Q: What does transition-state theory on RPBE//r2SCAN+rVV10 give for the reaction Si-H* + GaMe3 → Si-Me* + GaHMe2 (ligand's swap with surface hydrogen) on H/Si(100)-(2×1) with one H at each end of every dimer (1.18 nm² cell) (remark: not checked against measurements)?
A: The log_10 r for barrier crossing from the gas phase (r in s⁻¹ per unoccupied site, p = 1 Torr, T = 100 °C) is -24.0, the log_10 r for barrier crossing from the gas phase (r in s⁻¹ per unoccupied site, p = 1 Torr, T = 200 °C) is -19.0, the log_10 r for barrier crossing from the gas phase (r in s⁻¹ per unoccupied site, p = 1 Torr, T = 300 °C) is -15.6 and the log_10 r for barrier crossing from the gas phase (r in s⁻¹ per unoccupied site, p = 1 Torr, T = 400 °C) is -13.3.

Q: What does transition-state theory on rev-vdW-DF2//r2SCAN+rVV10 give for the reaction O-Si(OEt)3* + H2O2 → O-Si(OEt)2(OOH)* + EtOH (co-reactant's ligand exchange; following O-H* + Si(OEt)4 → O-Si(OEt)3* + EtOH; the grafted Si is bonded to one O of the surface) on α-cristobalite SiO2(101) with 4.9 single silanols per nm² (1.63 nm² cell) (remark: r2SCAN+rVV10 missed its lab check on barriers; a lower path may exist)?
A: The log_10 r for barrier crossing from the gas phase (r in s⁻¹ per unoccupied site, p = 1 Torr, T = 100 °C) is -5.8, the log_10 r for barrier crossing from the gas phase (r in s⁻¹ per unoccupied site, p = 1 Torr, T = 200 °C) is -4.3, the log_10 r for barrier crossing from the gas phase (r in s⁻¹ per unoccupied site, p = 1 Torr, T = 300 °C) is -3.4, the log_10 r for barrier crossing from the gas phase (r in s⁻¹ per unoccupied site, p = 1 Torr, T = 400 °C) is -2.7, the log10(kf/s⁻¹) at 100 °C starting from the adsorbed pre-reaction complex is -2.2 and the log10(kf/s⁻¹) at 200 °C starting from the adsorbed pre-reaction complex is 0.8.

Q: What does transition-state theory on RPBE//r2SCAN+rVV10 give for the reaction SiH3CH3(g) → SiH3* + CH3* (dissociative adsorption; the two halves go to neighbouring atoms of two dimers in one row) at whichever two nearby dimer atoms give the lowest path (bare Ge and bare Ge) on 2×1-reconstructed clean Ge(001) (2.56 nm² cell) (remark: r2SCAN+rVV10 missed its lab check on barriers; a lower path may exist)?
A: The lg(r/s⁻¹) per free surface site, gas → TS, 1 Torr, 300 °C is -14.5, the lg(r/s⁻¹) per free surface site, gas → TS, 1 Torr, 400 °C is -12.2 and the lg(r/s⁻¹) per free surface site, gas → TS, 1 Torr, 500 °C is -10.5.

Task: estimate the transition-state theory on HSE06-D3(BJ)//r2SCAN+rVV10 result for the etch step H(g) → H (on the site's own Ge), with the surface's Ge-Si and Ge-Cl parted, and Si-Cl formed (the first reaction of H• near the Ge-Si back bond of (*Si)GeCl3; once the site has reacted with 2 Cl2) on Si0.5Ge0.5(100)-(2×1), with one Cl on each dimer atom (at a site where one Ge atom starts bonded to Cl at 2.17, Cl at 2.17, Cl at 2.17, Si at 2.52 Å, 1.22 nm² cell) (remark: this method missed its lab check on barriers; another bond may react more easily; includes the strain of a crowded layer; one random arrangement of the alloy; semilocal DFT tends to lower or remove radicals' barriers; the path was followed in a higher electronic state).
Answer: log10 of the pseudo-first-order rate constant in s⁻¹ per free site, from the gas at 1 Torr and 25 °C -0.9, log10 of the pseudo-first-order rate constant in s⁻¹ per free site, from the gas at 1 Torr and 250 °C 1.7 and log10 of the pseudo-first-order rate constant in s⁻¹ per free site, from the gas at 1 Torr and 600 °C 3.0

Task: estimate the transition-state theory on RPBE//r2SCAN+rVV10 result for the reaction H2 → H* + H* (dissociative adsorption) on bare HfO2(-111) (monoclinic) (1.31 nm² cell) (remark: r2SCAN+rVV10 missed its lab check on barriers).
Answer: log_10 r for barrier crossing from the gas phase (r in s⁻¹ per unoccupied site, p = 1 Torr, T = 100 °C) -9.3, log_10 r for barrier crossing from the gas phase (r in s⁻¹ per unoccupied site, p = 1 Torr, T = 200 °C) -6.7, log_10 r for barrier crossing from the gas phase (r in s⁻¹ per unoccupied site, p = 1 Torr, T = 300 °C) -4.9 and log_10 r for barrier crossing from the gas phase (r in s⁻¹ per unoccupied site, p = 1 Torr, T = 400 °C) -3.7

Q: What does transition-state theory on rev-vdW-DF2//r2SCAN+rVV10 give for the reaction N-Zr(NH2)(NMe2)2* + NH3 → N-Zr(NH2)2(NMe2)* + HNMe2 (co-reactant's ligand exchange; following N-H* + Zr(NMe2)4 → N-Zr(NMe2)3* + HNMe2 and then N-Zr(NMe2)3* + NH3 → N-Zr(NH2)(NMe2)2* + HNMe2; the grafted Zr is bonded to one NH and one NH2 of the surface) on (0001)-oriented beta-Si3N4 with surface concentrations of 6.0 NH2/nm2 and 6.0 NH/nm2 (1.50 nm² cell) (remark: r2SCAN+rVV10 missed its lab check on barriers; the products lie above the transition state)?
A: The log_10 r for barrier crossing from the gas phase (r in s⁻¹ per unoccupied site, p = 1 Torr, T = 100 °C) is -0.8, the log_10 r for barrier crossing from the gas phase (r in s⁻¹ per unoccupied site, p = 1 Torr, T = 200 °C) is -0.1, the log_10 r for barrier crossing from the gas phase (r in s⁻¹ per unoccupied site, p = 1 Torr, T = 300 °C) is 0.3, the log_10 r for barrier crossing from the gas phase (r in s⁻¹ per unoccupied site, p = 1 Torr, T = 400 °C) is 0.7, the log10(kf/s⁻¹) at 100 °C starting from the adsorbed pre-reaction complex is 4.0 and the log10(kf/s⁻¹) at 200 °C starting from the adsorbed pre-reaction complex is 6.0.